formula & symmetry & system & functional & remark & result \\
\hline
cesium chromium trichloride (CsCrCl₃) & C2/c & - & r2SCAN+U+rVV10 & - & rms displacement at 298 K (Cl, a) 0.144 Å; rms displacement at 298 K (Cl, b) 0.142 Å; rms displacement at 298 K (Cl, c) 0.151 Å \\
AsPS₃ & Ima2 & - & r2SCAN and r2SCAN+rVV10 & - & largest Pockels coefficient 8.06 pm/V; largest n3r 65.0 pm/V; largest n3r over the permittivity along the field 15.5 pm/V \\
Cs₂Hg₃Ge₂S₈ & P1̄ & hole carriers & HSE06 with spin–orbit coupling & - & highest power factor over relaxation time (300 K) 13 ×10¹⁰ W/(m K² s); highest power factor over relaxation time (600 K) 20 ×10¹⁰ W/(m K² s); highest power factor over relaxation time (900 K) 21 ×10¹⁰ W/(m K² s) \\
NaCaBe2(BO3)2F & Cc & - & r²SCAN & signs depend on the cell's orientation & piezoelectric strain coefficient (d11) -0.8 pC/N; piezoelectric strain coefficient (d12) 0.4 pC/N; piezoelectric strain coefficient (d13) 0.2 pC/N; piezoelectric strain coefficient (d15) -6.8 pC/N; piezoelectric strain coefficient (d24) 6.3 pC/N; piezoelectric strain coefficient (d26) -1.0 pC/N \\
Ba2V(BO3)2 & C2/m & at 600 K & r2SCAN+U & - & frequency below which heat is carried (50%) 64 cm-1; frequency below which heat is carried (90%) 249 cm-1 \\
gold (Au) & - & - & r²SCAN & - & resistivity rise at 300 K 0.34 % per K; resistivity at 77 K 0.63 μΩ cm; resistivity of 8nm wire along best of three axes at 300 K 15 μΩ cm; current weighted mean free path at 300 K 31 nm; Drude lifetime at 300 K 20 fs; electronic thermal conductivity by Wiedemann Franz at 300 K 250 W/(m K) \\
potassium pentafluoroantimonate(III) (K₂SbF₅) & Cmcm & hole carriers & r2SCAN with spin–orbit coupling & The holes are so heavy that they may hop rather than move in bands, which the calculation assumes & Seebeck coefficient at 300 K (doping 1e+18 per cm³) 762 μV/K; Seebeck coefficient at 300 K (doping 1e+19 per cm³) 563 μV/K; Seebeck coefficient at 300 K (doping 1e+20 per cm³) 365 μV/K; Seebeck coefficient at 300 K (doping 1e+21 per cm³) 165 μV/K \\
yttrium copper sulfide YCuS₂ & Pnma & - & r²SCAN & - & rms displacement along one axis at 298 K (Y) 0.092 Å; rms displacement along one axis at 298 K (Cu) 0.133 Å; rms displacement along one axis at 298 K (S) 0.094 Å \\